First-principles data

α-cristobalite SiO2(101) with 4.9 single silanols per nm², reaction O-H* + SiH3Cl → O-SiH3* + HCl (first ligand exchange), 1.63 nm² cell by HSE06-D3(BJ)//r²SCAN+rVV10 with a ωB97M-V cluster correction (remark: r2SCAN+rVV10 missed its lab check on barriers) => reaction barrier with respect to the adsorbed initial state 0.80 eV, transition-state energy relative to the separated reactants 0.38 eV, reverse barrier from the adsorbed products 0.78 eV, maximum rise in energy from any state to a later one on the full reaction and desorption profile 0.80 eV
a-InGaZnO4 surface at a coverage of 6.9 OH/nm², band of the torsion of CH3 bonded to C (2 modes per cell) at the reacting site before the step O-SiH2(NHtBu)* + H2O → O-SiH2(OH)* + tBuNH2 (earlier: SiH2(NHtBu)2 binds at O-H and loses NHtBu as tBuNH2), cell covering 1.2 square nanometres by PBEsol (remark: not checked against measurements; one small patch, and a learned potential made the glass) => surface-normal component of the infrared intensity per cell 0.0 km/mol
Br-adsorbed Al(100) (θ = 12.6 Br/nm², initially adsorbate-free surface), simulation cell with a 1.27 nm² cross-section parallel to the surface by r²SCAN+rVV10 (remark: a rebuilt layer, which a real surface needn't reach; from a provisional projection) => ⟨ICOHP⟩ of Br–Al bonds, added Br bound to 1 Al -6.51 eV, mean Br-Al bond order (ICOBI) for added Br bonded to 1 Al 0.91
CoH(PF3)4* fragmentation step giving CoH(PF3)3* + PF3* on an Co(0001) slab by harmonic transition-state theory on RPBE//rev-vdW-DF2 (remark: it probably has a faster way to split; the saddle is mainly another motion than the bond's breaking) => log10 of the reverse rate coefficient in s⁻¹ per surface site at 300 °C, for unit coverages of the reacting species -6.8, log₁₀ of the surface reaction probability per collision from the gas phase at 300 °C -17.4